DFT results

According to r2SCAN, ZrPtGe [F-43m] has a lowest optical-branch frequency at the BZ center (negative for an imaginary mode) of 173.9 cm-1.

According to PET-OMAD-S (machine-learned potential), the bismuth arsenide BiAs [R3m] has a lowest optical-branch frequency at the BZ center (negative for an imaginary mode) of 102.3 cm-1.